First-principles data

Within CHGNet 0.3.0 (machine-learned potential), V4 W5 (010) in C2/m (d_slab = 6.5 Å) is found to have a surface formation energy of 2.26 J/m².
Within r²SCAN+rVV10, Co1 Nb1 P1 (100) in Pnma (d_slab = 6.1 Å) is found to have a surface formation energy of 3.05 J/m².